formula  space group  system  theory  remark  surface energy σ [J/m²]
RhIrGe$_4$(110) surface  I4$_1$/amd  8.3 Å slab  DFT (r2SCAN)  -  1.10
Al$_5$Ni$_2$Ti(100) surface  I4/mmm  3.9 Å slab  DFT (PBEsol)  -  1.96
HfTaAg  P4/nmm  (001) surface, 9.6 Å film  PET-OMat-S (machine-learned potential)  -  3.12
Cd$_2$Au$_4$Ca(100) surface  I4/mmm  7.1 Å slab  PET-MAD-S 1.6 (machine-learned potential)  -  1.03
PdScY(10$\bar{1}$0) surface  P$\bar{6}$2m  6.1 Å slab  DFT (PBEsol)  -  1.35
TiMo2Al2  P4/mbm  (100) surface, 10.1 Å film  DFT (r2SCAN)  -  2.82
Ni$_3$Si$_4$(001) surface  C2/m  4.5 Å slab  r²SCAN+rVV10  -  1.92
AcScTeO6  P312  (11-20) surface, 10.7 Å film  hybrid DFT (HSE06)  -  1.24
PdV(100) surface  P4/nmm  4.6 Å slab  hybrid DFT (HSE06)  doubtful: it includes the strain energy of another functional's geometry  1.69
InZrSc(100) surface  I4mm  4.9 Å slab  MACE-MPA-0 (machine-learned potential)  -  1.37
rubidium pentafluoroantimonate (Rb$_2$SbF$_5$)  Cmcm  (001) slab, 16.9 Å slab  DFT (r2SCAN)  -  0.29
La2Ni2Sn  P4/mbm  (100) surface, 7.5 Å film  r²SCAN+rVV10  -  1.32
Lu3Ru2Ge3  Cmcm  (010) surface, 10.5 Å film  DFT (r2SCAN)  -  1.18
CrSi  P4/nmm  (001) surface, 10.3 Å film  SCAN+rVV10  doubtful: it includes the strain energy of another functional's geometry  3.21
Al$_2$Ga$_3$InN$_6$(10$\bar{1}$0) surface  P31m  9.6 Å slab  DFT (LDA)  doubtful: it includes the strain energy of another functional's geometry  2.23
KBrF6  R-3m  (11-20) surface, 11.5 Å film  r²SCAN+rVV10  -  0.18
NiWTi$_2$(110) surface  P4/mmm  6.6 Å slab  hybrid DFT (HSE06)  doubtful: it includes the strain energy of another functional's geometry  2.58
Hg$_2$Ba(110) surface  Imma  4.3 Å slab  WC  -  1.07
ordered Mg$_{0.2}$Cd$_{0.4}$Hg$_{0.4}$Te(010) surface  Imm2  6.9 Å slab  DFT (PBEsol)  -  0.27
Mg$_2$K$_2$Si$_2$O$_7$(10$\bar{1}$0) surface  P$\bar{3}$1m  8.8 Å slab  MACE-MPA-0 (machine-learned potential)  -  0.62
LaSrO$_4$(010) surface  Cm  4.1 Å slab  DFT (r2SCAN)  -  0.80
Al$_3$PtNb$_2$(10$\bar{1}$0) surface  P6$_3$/mmc  13.5 Å slab  PET-MAD-S 1.6 (machine-learned potential)  -  2.12
SnPdAuAg(11$\bar{2}$0) surface  P3m1  6.2 Å slab  HSE03  doubtful: it includes the strain energy of another functional's geometry  0.68
SnPd(10$\bar{1}$0) surface  P6$_3$/mmc  10.6 Å slab  hybrid DFT (HSE06)  doubtful: it includes the strain energy of another functional's geometry  0.95